Computed values

GaSb (gallium antimonide) (F4̄3m), uniaxial tension along [100] superimposed on a constant hydrostatic tensile stress of 2 GPa, other stress components relaxed, stress and strain relative to the hydrostatic state by r²SCAN → bond distance r_Ga–Sb (bond with the largest elongation, ε_tensile = 12.5%) 2.771 Å, bond distance r_Ga–Sb (bond with the largest elongation, ε_tensile = 15%) 2.791 Å, bond distance r_Ga–Sb (bond with the largest elongation, ε_tensile = 17.5%) 2.812 Å, bond distance r_Ga–Sb (bond with the largest elongation, ε_tensile = 20%) 2.835 Å, bond distance r_Ga–Sb (bond with the largest elongation, ε_tensile = 22.5%) 2.856 Å, bond distance r_Ga–Sb (bond with the largest elongation, ε_tensile = 25%) 2.877 Å
monoclinic hafnia, Mg_Hf–Sn_Hf center, charge -2, atom: Sn with 7 O at 2.05 to 2.47 Å, part of the defect by r²SCAN → QTAIM atomic charge of Sn in the ground state 2.56 e
AlSb (aluminum antimonide) (F4̄3m), knocked-on antimony atom, primary knock-on atom with 4 bonds to Al, given 14.3 eV of kinetic energy along [1 0.08 0.09], 55° from head-on with a bonded neighbor, aimed 1.6 Å wide of the Al atom 4.9 Å ahead, one 144-atom simulation at 0 K by r2SCAN molecular dynamics → excess potential energy over the defect-free crystal at t = 861.98 fs 9.26 eV
bare TiO₂ anatase (101) surface, surface Ti atom (bonded to 5 O, and to N of the adsorbate; 0.7 Å below the adsorbate-free surface's top heavy atom) beside intact adsorbed NH3, surface concentration Γ = 0.86 nm⁻² by PBEsol ΔSCF on r2SCAN+rVV10 geometries (remark: its calibration, in a metal, may not carry over; less sure for a transition metal in a compound) → E_B(Ti 2p3/2) (adsorbate-free surface E_vac = 0, calibrated to one experimental line) 463.01 eV
gaseous W(CO)4(py), name: tetracarbonyl(pyridine)tungsten by ωB97M-V//ωB97X-D3(BJ) → C 2p contribution to the orbital occupied by the extra electron at the optimized anion geometry 68 %, N 2p contribution to the orbital occupied by the extra electron at the optimized anion geometry 19 %, W 5d contribution to the orbital occupied by the extra electron at the optimized anion geometry 6 %, rms radius of the added electron's orbital at the anion equilibrium geometry 2.2 Å
CH₃CHCH₂* → CH₃CHCH* + H* on Al/Cu-terminated θ-CuAl₂(101) by rev-vdW-DF2 (remark: this method missed its lab check) → forward barrier E_a,fwd, referenced to the adsorbed reactant 0.99 eV, apparent activation energy relative to the gas-phase reactant 0.58 eV
amorphous oxide with a metal composition of In:Ga:Zn = 1:3:6, O atom (bonded to 2 Ga and 1 Zn; 3.24 Å from the defect) at an O vacancy holding one H (charge +1; as H on metal; the missing O was bonded to 1 Ga and 3 Zn; nearest metals Zn at 1.6 Å, Ga at 2.3 Å, Zn at 2.5 Å, Ga at 3.0 Å and Zn at 3.2 Å) by HSE06 on r2SCAN geometries (remark: such values missed their lab check; a learned potential made the glass) → ¹⁷O QCC (C_Q) 4.69 MHz
(001)-oriented anatase TiO₂/HfO₂ superlattice, 5/1 cation-layer period, stress-free, C2 symmetry by DD-PBE0 on r2SCAN+rVV10 geometries (remark: not checked against measurements) → calculated band gap E_g 3.51 eV
wurtzite aluminum nitride, Ge_Al–Mg_Al center, charge 0, atom: Ge with 4 N at 1.83 to 1.89 Å, part of the defect by r2SCAN ΔSCF (remark: such values missed their lab check) → Ge 2p XPS chemical shift vs. Ge on the Al site (q = +1) -0.59 eV, initial-state contribution to the Ge 2p core-level shift relative to substitutional Ge on the Al site in charge state +1 -0.60 eV, Ge 2p XPS shift due to final-state effects (referenced to germanium substituting for aluminum in the +1 charge state) 0.01 eV
rutile GeO2 (P42/mnm), Sb on Ge's site next to a vacancy of Ge, charge -2, spin 1/2, about C1 symmetry, nucleus: O with 3 Ge at 1.86 to 1.92 Å, 2.56 Å from the atom with the most spin by r2SCAN on HSE06 geometries (remark: in a test radical the isotropic part was over 25% off the all-electron value) → ¹⁷O Fermi contact term -3.94 MHz, ¹⁷O anisotropic HFCC A_aniso (A∥ = A_iso + 2A_aniso) -5.09 MHz
HfSiO4 (I41/amd), Y on Hf's site next to interstitial H, in its lowest form at each charge by r²SCAN (remark: the pair may not be bound; not checked against measurements) → lowest eigenvalue of the elastic dipole tensor in charge state -2, with the Fermi level at the VBM (positive for lattice expansion) 11.8 eV, second-largest principal value of the elastic dipole tensor P_ij at q = -2 with the Fermi level at the valence band edge (positive sign for expansion) 18.8 eV, most positive principal value of the elastic dipole tensor for charge state -2, Fermi level pinned at the VBM (positive for an expansive defect) 26.4 eV
periclase (magnesium oxide), Li_Mg–Li_Mg center, 0 charge state, total spin 1, close to D2h by PBEsol on HSE06 geometries (remark: HSE06, which gave the structure, may spread the hole too far; not a gapped ground state in this method) → net spin magnetization summed over all Li sites 0.00 electrons, net spin magnetization summed over all Mg sites -0.02 electrons, net spin magnetization summed over all O sites 2.03 electrons
ZnSe (zinc selenide) (F4̄3m), Cu_Zn substitutional defect at a 30° Shockley partial with Se core, dislocation with b = 1/6⟨112⟩ and u = ⟨110⟩ on the (111) slip plane, lowest-energy core found, one defect per 16.0 Å of dislocation by HSE06 on r2SCAN geometries (remark: the same calculation in r2SCAN missed its lab check in Si; only the best place tried, as it's hardly bound or is repelled; the core shifts or is rebuilt, so it depends on the defects' spacing; includes the potential of a charged line, which depends on the cell) → dislocation binding energy with the Fermi level at the middle of the band gap, positive if attractive, defect charge -1 in the bulk and +1 at the dislocation core 0.12 eV
B4 zinc oxide, N_O–S_O center, charge +2, spin 1/2, about C1 symmetry, nucleus: Zn with 3 O at 1.95 to 1.97 Å and 1 N at 2.05 Å, 2.05 Å from the atom with the most spin by PBEsol on HSE06 geometries (remark: the isotropic part lacks core polarization) → isotropic hyperfine coupling constant of ⁶⁷Zn -8.82 MHz, ⁶⁷Zn anisotropic hyperfine constant b (A∥ = a + 2b) 1.37 MHz
amorphous In-Ga-Zn oxide (In:Ga:Zn = 2:1:1), O atom (bonded to 1 In, 1 Ga and 2 Zn; 2.85 Å from the defect) at an O vacancy with one H 2.6 Å away (charge -1; as H on metal; the missing O was bonded to 2 In and 2 Zn; the metals nearest to the vacant site are Zn at 1.6 Å, In at 1.9 Å, In at 2.1 Å, Zn at 2.5 Å and Zn at 3.5 Å) by r²SCAN (remark: not checked against measurements; a learned potential made the glass; metals trap two of the electrons, and in HSE06 such forms are almost never as stable as charge +1; without the cell's charged background, about 0.2 eV higher per unit of positive charge; with the core hole its sign may differ) → initial-state oxygen 1s core-electron binding energy minus its mean value in the film without defects 0.51 eV, O 1s binding energy shift in the initial-state approximation, relative to the same atom without the defect 0.08 eV
Ge(100) (2×1) surface with two H per dimer, one on each dimer atom, reaction Ge-H* + SiH2(NEt2)2 → Ge-SiH2(NEt2)* + HNEt2 (ligand exchange on a hydrogen-ended surface), 1.28 nm² surface cell by r2SCAN+rVV10 → ZPE contribution to the surface reaction barrier E_a, referenced to the adsorbed reactant 0.14 eV, ZPE(TS) − ZPE(separated reactants) 0.15 eV, zero-point energy correction to the adsorption energy before reaction 0.00 eV, zero-point vibrational energy (ZPVE) correction to the reaction energy between separated reactants and separated products 0.08 eV
a Si vacancy near the interface of HfO2/SiO2 on Si0.75Ge0.25(001) strained to Si, 1.6 Å into the Si0.75Ge0.25 from interface 4, the lower (001) face of Si0.75Ge0.25 against SiO2, at a site bonded to 4 Si by r²SCAN (remark: one site in one model; includes a wider rearrangement of the stack; not converged with the cell's size; the same calculation in HSE06 missed its lab check) → Hubbard U of the defect level, U_eff, with q = -1 as the middle charge state 0.48 eV
hexagonal La₂O₃(0001) hydroxylated to 10.0 OH/nm², reaction OH* + aniline → NHPh* + H2O (surface group's replacement), 1.20 nm² surface cell by r2SCAN+rVV10 (remark: a more strongly bound state lies off this path) → zero-point energy correction to the adsorption energy before reaction 0.05 eV
CoSi₂ (cobalt disilicide) (Fm3̄m), (111) cleavage through a layer of substitutional F on Si sites, CaF2-type structure, F areal density 2.05 nm⁻² or 1 per 4 in-plane primitive cells, neutral supercell, cut between layers spaced 1.53 Å, Si outermost on both faces by r2SCAN+rVV10 on r2SCAN geometries (remark: not checked against measurements) → segregation energy per F atom from the bulk to the relaxed fracture surface (negative for an embrittler) -1.86 eV, relative shift of the relaxed separation work from the pure-crystal value -15.8 %, relaxed W_sep (total for the two surfaces) 3.23 J/m2
the aqueous cleavage of the Si-N bond of Si(NH2)2(OH)-NHSiH3 (a cluster model of silicon nitride) by acid hydrolysis with H3O⁺, 4 further explicit waters, etchant at 1 mol/L, associative path by LC-ωPBE-D3(BJ)/SMD//B3LYP-D4 (remark: this method missed its lab check; the change with temperature is unreliable; probably overstates the barrier, as another protonated group would leave first; ωB97M-V's Si-N barriers are far below those from measured etch rates) → log10 of the pseudo-first-order Eyring rate constant per bond in s⁻¹ at 80 °C and 1 mol/L etchant 3.8, log10 of the pseudo-first-order Eyring rate constant per bond in s⁻¹ at 160 °C and 1 mol/L etchant 5.2
•Si≡C3 defect near the Al₂O₃/4H-SiC(0001) interface, 0.8 Å into the 4H-SiC from interface 1, the Si face, (0001), of 4H-SiC against Al2O3, total charge 0, reaction: Si-H → H in one of that atom's back bonds by HSE (remark: one path at one site in one model; this method missed its lab check) → forward barrier height 3.37 eV, barrier height for the reverse reaction 0.17 eV, E_FS − E_IS 3.20 eV
bare InP(110), reaction H2O → OH* + H* (dissociative adsorption), 1.47 nm² cell by r2SCAN+rVV10 (remark: not checked against measurements) → energy of adsorption before reaction, with negative values for bound states -0.99 eV, reaction energy relative to the separated reactants 0.33 eV, reaction energy at the most stable site found, from separated reactants to product -0.48 eV
Al(C₂H₅)₃F* → Al(C₂H₅)₃* + F* on Al/Ru-terminated RuAl(110) by rev-vdW-DF2 (remark: this method missed its lab check; a bond is so stretched that an adsorbate may be little more than its pieces) → forward barrier E_a,fwd, referenced to the adsorbed reactant 0.28 eV
gaseous RuO4, name: ruthenium tetroxide by CCSD(T)//ωB97X-D3(BJ) (remark: not checked against measurements; a large triples correction; this method's vertical and adiabatic electronic energies are in an impossible order, so at least one is poor) → anion vertical electron detachment energy (VEDE) 2.61 eV